DFT results

| compound | symmetry | case | functional | remark | result |
|---|---|---|---|---|---|
| trigonal Ba1 Mg2 P2 | P-3m1 | - | MACE-MPA-0 (machine-learned potential) | - | K0 59 GPa |
| monoclinic ordered Hf0.25Zr0.25Ti0.5S2 | Pm | (001) plane strained biaxially by -3.6%, remaining dimensions unchanged | GFN1-xTB (tight binding) | doubtful: it relaxed to a cell whose proportions differ from the given one's by over 8% | computed band gap 0.23 eV |
| orthorhombic ordered Sn0.125Ge0.875 | Pmm2 | - | GGA-PBE | - | heat of formation 0.05 eV atom⁻¹ |
| FePt6Si | P4/mmm | - | GGA-PBE | - | magnetic moment 0.00 μB per atom |
| cubic Li3 Pb1 | Fm-3m | - | GGA-PBE | - | heat of formation -0.32 eV atom⁻¹ |
| orthorhombic Ge1 Mg1 Na2 O4 | Pmm2 | - | r2SCAN0 | - | computed band gap 2.88 eV |
| hexagonal Al1 Ba1 Ga1 | P-6m2 | - | r²SCAN | - | electronic DOS in a window of about ±0.2 eV centered on the Fermi energy 0.588 states/eV per atom; mean carrier speed at the Fermi energy 3.381 10⁵ m/s; polycrystalline shear modulus in the Voigt-Reuss-Hill approximation 28.43 GPa; Hill Young's modulus EH 69.04 GPa; stiffness matrix element C11 87.35 GPa; stiffness matrix element C12 28.31 GPa |
| monoclinic ordered PbS0.25Se0.25Te0.5 | C2 | - | r2SCAN+rVV10 | doubtful: it includes the strain energy of another functional's geometry | heat of formation -0.56 eV atom⁻¹ |
| orthorhombic ordered Al0.5Ga0.5As | Pmn21 | - | r2SCAN0 | - | computed band gap 2.74 eV |
| tetragonal C2 Ge3 Pb5 | I-4m2 | - | PET-OMAD-S (machine-learned potential) | - | polycrystalline shear modulus in the Voigt-Reuss-Hill approximation 18.62 GPa; Hill Young's modulus EH 49.99 GPa; stiffness matrix element C11 80.33 GPa; stiffness matrix element C12 34.51 GPa; stiffness matrix element C13 44.37 GPa; stiffness matrix element C33 68.94 GPa |
| tetragonal Cl4 Cs2 Pt1 | P4/mmm | - | GGA-PBE | without LO-TO splitting | highest Γ-point phonon frequency 311 cm⁻¹ |
| GeC7 | P-43m | +1% biaxial strain in the (001) plane | GGA-PBE | - | me* 0.42 m₀ |